Simulation summary

* C14H10N2NiO4S4 (space group No. 2): r²SCAN+rVV10 K/G 2.25, speed of longitudinal sound waves 4.41 km s⁻¹, speed of sound (transverse waves) 2.33 km s⁻¹, Debye sound velocity v_D 2.61 km s⁻¹, θ_D 350 K, minimum phonon thermal conductivity 1.0 W/m-K
* Hf2FePd9 (space group P4/mmm): r2SCAN (remark: metallic, and in good metals electrons carry most of the heat) K/G 2.19, speed of longitudinal sound waves 4.97 km s⁻¹, speed of sound (transverse waves) 2.65 km s⁻¹, Debye sound velocity v_D 2.96 km s⁻¹, θ_D 354 K, minimum phonon thermal conductivity 0.93 W/m-K
* GdH2 (space group No. 225): r2SCAN (remark: metallic, and in good metals electrons carry most of the heat) K/G 1.57, speed of longitudinal sound waves 4.55 km s⁻¹, speed of sound (transverse waves) 2.67 km s⁻¹, Debye sound velocity v_D 2.96 km s⁻¹, θ_D 382 K, minimum phonon thermal conductivity 1.0 W/m-K
* Rh2V5Nb (space group No. 115): r2SCAN (remark: metallic, and in good metals electrons carry most of the heat) K/G 2.11, speed of longitudinal sound waves 6.73 km s⁻¹, speed of sound (transverse waves) 3.63 km s⁻¹, Debye sound velocity v_D 4.05 km s⁻¹, θ_D 500 K, minimum phonon thermal conductivity 1.3 W/m-K
* Al7Fe5Sc (space group No. 44): r2SCAN (remark: metallic, and in good metals electrons carry most of the heat) K/G 1.46, speed of longitudinal sound waves 7.25 km s⁻¹, speed of sound (transverse waves) 4.33 km s⁻¹, Debye sound velocity v_D 4.79 km s⁻¹, θ_D 591 K, minimum phonon thermal conductivity 1.5 W/m-K
* La6Si7Br3 (space group No. 59): r2SCAN (remark: metallic, and in good metals electrons carry most of the heat) K/G 1.73, speed of longitudinal sound waves 4.60 km s⁻¹, speed of sound (transverse waves) 2.63 km s⁻¹, Debye sound velocity v_D 2.92 km s⁻¹, θ_D 293 K, minimum phonon thermal conductivity 0.62 W/m-K
* Sr2AuGeSi2 (space group Fmmm): r2SCAN (remark: metallic, and in good metals electrons carry most of the heat) K/G 1.34, speed of longitudinal sound waves 4.78 km s⁻¹, speed of sound (transverse waves) 2.92 km s⁻¹, Debye sound velocity v_D 3.23 km s⁻¹, θ_D 333 K, minimum phonon thermal conductivity 0.71 W/m-K
* ordered PdSn0.75Ge0.25 (space group No. 6): r2SCAN (remark: metallic, and in good metals electrons carry most of the heat) K/G 2.90, speed of longitudinal sound waves 4.19 km s⁻¹, speed of sound (transverse waves) 2.04 km s⁻¹, Debye sound velocity v_D 2.29 km s⁻¹, θ_D 257 K, minimum phonon thermal conductivity 0.65 W/m-K